DFT results

Formula; Space group; Theory; Colour CIELAB (L*); Colour CIELAB (a*); Colour CIELAB (b*); Colour CIELAB (C*)
iron diboride (FeB2); Pmmn; r2SCAN; 70; 4; -3; 5
Ba2Ge3Sn; Fmmm; r2SCAN; 68; 2; -4; 5
Mg2GaAl3; R-3m; r2SCAN; 93; -1; -1; 1
Ca2HfSb4Sc; P2/m; r2SCAN+rVV10; 67; 6; 10; 11